monoclinic Ca₂ZrTiN₄ (P2/m) (4 GPa) was studied in r²SCAN, where its theoretical bandgap energy equals 0.4 eV.